r2SCAN+D3(BJ) gives a sheet of TaNi2Te3 in P21/m (2 layers) a cleavage energy of 0.48 J/m^2.
optPBE-vdW predicts that the (110) Pd₄AuSn surface in C2/m (14.2 Å film) has a WF of 4.96 eV.
GAM predicts that VFe₂Pb₃ in Cmmm has a magnetization M of 1.07 μB per atom.
HSE06 hybrid DFT predicts that MgHg₄S₃Se₂ in F222 has an atomic volume of 26.8 Å³ per atom.